Within r2SCAN, of the electrons alone, at long wavelengths, alpha-Na2S2 is found to have a real part of the refractive index of 1.865 and an optical birefringence of 0.418.
Au4TlPbSb2 (space group Pm) was studied in DFT (PBEsol), where its E_f equals -0.02 eV atom⁻¹.
Sn(NH3)2Br2 (space group C2) was studied in r2SCAN+rVV10, where its E_f equals -0.55 eV atom⁻¹.
Within DFT (PBEsol), ScZrN (space group R3m) is found to have a logarithmic average phonon frequency ω_log of 29.0 meV and a λ × mean-squared phonon energy of 381 meV².
KWSbO6 (space group Imma) was studied in r2SCAN with independent particles and HSE06's gap, at long wavelengths, where its long-wavelength birefringence in the independent-particle approximation equals 0.062 and its static refractive index in the independent-particle approximation equals 1.97.
Within r2SCAN+rVV10, LiCaAs (space group Pnma) (remark: without LO-TO splitting) is found to have a highest Γ-point phonon frequency of 396 cm^-1.
LaCuTe2 (space group P3m1) was studied in hybrid DFT (HSE06), where its theoretical Eg (direct) equals 1.85 eV.
TiMn (space group Pm-3m) was studied in DFT (r2SCAN) (remark: the magnetic order is undecided), where its max. atomic moment equals 2.53 Bohr magnetons, its magnetisation μ0M equals 0.40 T, its absolute value of the spin polarization at EF equals 76 % and its energy gain of the FM state over the most stable alternative spin configuration equals 0.0 meV per magnetic atom.
Within DD-r2SCANH with spin-orbit coupling, AgBiS2 (space group Fd-3m) is found to have an offset of the lowest direct gap above the band gap computed with DD-r²SCANH of 0.63 eV.
Within DFT (r2SCAN), W2B3 (space group Cmcm) is found to have a net magnetic moment μ of 0.00 μ_B/atom.
Within DD-r2SCANH with spin-orbit coupling, Hg2SiTe4 (space group I-4) is found to have an offset of the lowest direct gap above the band gap computed with DD-r²SCANH of 0.00 eV.
SrPt2 (space group Fd-3m) was studied in DFT (PBEsol), where its coherence length ξ of the defect-free superconductor equals 463 nm, its λ × mean-squared phonon energy equals 72 meV², its Fermi-surface variation of the superconducting energy gap Δ equals 58 %, its London penetration depth λL in the clean limit equals 53 nm and its logarithmic average phonon frequency ω_log equals 11.1 meV.
CaMgTa2O6 (space group R3) was studied in DFT (r2SCAN), where its mass per unit volume equals 7.33 g cm⁻³, its decomposition energy (negative if stable) equals 212 meV atom⁻¹, its atomisation energy per atom equals 6.57 eV atom⁻¹ and its density of states at the Fermi energy equals 0.26 per eV per atom.
When Sc3NiC4 (Immm) is measured, the band gap is 0 eV (a metal, no gap). Within BEEF-vdW, Sc3NiC4 (space group Immm) is found to have a theoretical band gap of 0.00 eV.
Bi2HgS4 (space group Fd-3m) was studied in r2SCAN+D4, averaged at 300 K, where its direction-averaged hole mass equals 1.62 mₑ.
SrCd2P2 (space group P-3m1) was studied in DFT (r2SCAN), where its mass per unit volume equals 5.18 g cm⁻³, its decomposition energy (negative if stable) equals -92 meV atom⁻¹ and its atomisation energy per atom equals 2.89 eV atom⁻¹.